{"compound": "TiO2", "space_group": "P42/nmc, No. 137", "method": "GLLB-SC", "calculated band gap [eV]": 4.55, "experiment": "TiO2 (phase not stated): band gap = 3.2 eV"}
{"compound": "ordered Sc0.8Al0.2N", "space_group": "Immm, No. 71", "system": "(001) plane strained biaxially by +3%", "method": "mBJ", "calculated band gap [eV]": 1.18}
{"compound": "ordered Hf0.75Zr0.25O2", "space_group": "C2/c, No. 15", "method": "RPBE", "calculated band gap [eV]": 4.46}
{"compound": "ordered CsGeCl1.5Br1.5", "space_group": "P-4m2, No. 115", "method": "HSE06@PBE", "calculated band gap [eV]": 0.97}
{"compound": "Rb2Sn2H5Br", "space_group": "P4/mmm", "method": "rSCAN", "calculated band gap [eV]": 0.00}
{"compound": "ordered Ga0.5Al0.5N", "space_group": "P3m1, No. 156", "system": "(10-10) plane strained biaxially by -2.4%", "method": "GW (G0W0 from PBE)", "calculated band gap [eV]": 4.11}
{"compound": "Zr2CrB2", "space_group": "P4/mbm, No. 127", "system": "non-spin-polarized", "method": "DFT-PBE", "calculated band gap [eV]": 0.00}
{"compound": "Si3Sb4", "space_group": "P31c", "method": "RPBE+D3", "calculated band gap [eV]": 0.00}